Calculations on the H interstitial (Hᵢ) in antifluorite Mg₂C (growth conditions most conducive to defect formation) with r²SCAN with HSE06 band edges (remark: further charges may be stable) yield a defect formation enthalpy with the Fermi energy at midgap of 0.70 eV.
Calculations on the H interstitial (Hᵢ) in Tm₄O₄(BO₃)Cl [P2₁/c, monoclinic] (growth conditions most conducive to defect formation) with r²SCAN with HSE06 band edges yield a defect formation enthalpy with the Fermi energy at midgap of 1.70 eV.
With r²SCAN with HSE06 band edges, we obtain for the In vacancy (VIn) in In₆S₇ [P2₁/m, monoclinic] (Wyckoff 2e, fractional coordinates (0.47, 0.25, 0.78), defect formation energy minimized over allowed chemical potentials) a defect formation enthalpy with the Fermi energy at midgap of -0.22 eV.
With r²SCAN+rVV10 with HSE06 band edges, we obtain for Y on the Cd site (YCd) in hexagonal CdS (growth conditions most conducive to defect formation) (remark: further charges may be stable) a defect formation enthalpy with the Fermi energy at midgap of 0.26 eV.
Calculations on O vacancy in Ba2In2O5 [Ima2] (site 8c at 0.01 0.75 0.25, in the growth that favours it most) with r²SCAN with HSE06 band edges (remark: further charges may be stable) yield a defect formation enthalpy with the Fermi energy at midgap of -0.36 eV.
With r²SCAN+rVV10 with HSE06 band edges, we obtain for O on Cl's site in C8H20Cl4N2Pb [P21/c] (site 4e at 0.23 0.07 0.15, in equilibrium with the phases into which the crystal would decompose) (remark: further charges may be stable; By its imaginary polar vibration the perfect crystal would distort at 0 K, and these numbers are for the undistorted form) a defect formation enthalpy with the Fermi energy at midgap of 1.00 eV.
Calculations on B on the Ge site (BGe) in LiCa₇Ge₃H₃ [Pnma, orthorhombic] (4c site (0.39, 0.25, 0.42), most favorable growth conditions for this defect) with r²SCAN with HSE06 band edges yield a defect formation enthalpy with the Fermi energy at midgap of 1.28 eV.
With r²SCAN with HSE06 band edges, we obtain for Fe on the Sn site (FeSn) in Be₂SnGeAs₄ [I4̄, tetragonal] (growth conditions most conducive to defect formation) (remark: further charges may be stable) a defect formation enthalpy with the Fermi energy at midgap of 0.88 eV.
With r²SCAN with HSE06 band edges, we obtain for Sn on the In site (SnIn) in delafossite AgInO₂ [R3̄m, rhombohedral] (equilibrated with the crystal's decomposition phases) a defect formation enthalpy with the Fermi energy at midgap of -0.05 eV.
Calculations on interstitial Se in Al2Se3 [Cc] (in the growth that favours it most) with r²SCAN with HSE06 band edges (remark: further charges may be stable) yield a defect formation enthalpy with the Fermi energy at midgap of 1.30 eV.
Calculations on F on Te's site in marcasite FeTe2 [Pnnm] (in the growth that favours it most) with r²SCAN with HSE06 band edges (remark: further charges may be stable) yield a defect formation enthalpy with the Fermi energy at midgap of 2.57 eV.
With r²SCAN with HSE06 band edges, we obtain for the P vacancy (VP) in RuP₃ [P1̄, triclinic] (Wyckoff position 2i (0.16, 0.78, 0.34), at the chemical potential limit that most favours the defect) (remark: further charges may be stable) a defect formation enthalpy with the Fermi energy at midgap of 3.19 eV.
Calculations on the N vacancy (VN) in ZnGaON [Pca2₁, orthorhombic] (equilibrated with the crystal's decomposition phases) with r²SCAN with HSE06 band edges (remark: further charges may be stable) yield a defect formation enthalpy with the Fermi energy at midgap of 1.33 eV.
Calculations on the Ba vacancy (VBa) in Ba₃NF₃ [P2₁/m, monoclinic] (defect on 2e at 0.22, 0.25, 0.92, at the chemical potentials of the phases the host would decompose to) with r²SCAN with HSE06 band edges (remark: further charges may be stable) yield a defect formation enthalpy with the Fermi energy at midgap of 2.51 eV.
Calculations on the C vacancy (VC) in Y₄C₇ [P2₁/c, monoclinic] (Wyckoff 4e, fractional coordinates (0.21, 0.12, 0.95), defect formation energy minimized over allowed chemical potentials) with r²SCAN with HSE06 band edges (remark: further charges may be stable) yield a defect formation enthalpy with the Fermi energy at midgap of 0.02 eV.
Calculations on a Zr antisite on the Si site (ZrSi) in ZrSiO₄ [I4₁/amd, tetragonal] (growth conditions most conducive to defect formation) with r²SCAN with HSE06 band edges yield a defect formation enthalpy with the Fermi energy at midgap of 2.97 eV.